r2SCAN+rVV10 predicts that KIn4Br5 (potassium indium bromide) [I4/m, tetragonal] has an energy offset between the first and second valence bands of 0.34 eV. r2SCAN meta-GGA predicts that Ag2S (silver sulfide) [Cmcm, orthorhombic] has an EFG V_zz (S) of -1.46 ×10²¹ V/m², a η_Q(S) of 0.21, a modulus of the sulfur nuclear quadrupole coupling e²Qq/h of 2.45 MHz and a highest NQR transition frequency for S of 1.23 MHz. r2SCAN meta-GGA predicts that SrAg11Zn intermetallic [C2/m, monoclinic] has an unscreened plasma energy of the conduction electrons of 5.93 eV, a lowest bare plasma energy over all polarisations of 5.22 eV, a lowest bulk plasmon energy of 7.33 eV, a plasmonic quality factor −ε_1/ε_2 at 633 nm of 2.6, a solar absorptance at zero transmittance of 16 % and a VLT (10 nm film) of 43 %. r2SCAN+rVV10 gives Sr5As3F [I4/mcm] an avg. Bader vol. (Sr) of 20.6 Å^3, an avg. Bader vol. (As) of 45.3 Å^3 and an avg. Bader vol. (F) of 15.6 Å^3. r2SCAN meta-GGA gives V2Ni9Cu [P4/mmm] an average Bader charge of V of 1.16 e, an average Bader charge of Ni of -0.26 e and an average Bader charge of Cu of 0.02 e. HSE06 hybrid DFT gives Cs3Pd2Br7 (cesium palladium bromide) [I4/mmm, tetragonal] a largest magnitude of the magnetisation integrated over one Pd-centred atomic sphere of 0.91 μ_B. r2SCAN meta-GGA predicts that Cu3AuF8 (copper gold fluoride) [P-1, triclinic] has a conduction-band effective mass of 18.00 m0. r2SCAN meta-GGA gives Mg3RuRh2In3 intermetallic [P-62m, hexagonal] an EFG V_zz (Mg) of -0.75 ×10²¹ V/m², a η_Q(Mg) of 0.23, a modulus of the magnesium nuclear quadrupole coupling e²Qq/h of 3.61 MHz, a highest NQR transition frequency for Mg of 1.07 MHz, an EFG V_zz (Ru) of -4.94 ×10²¹ V/m² and a η_Q(Ru) of 0.00.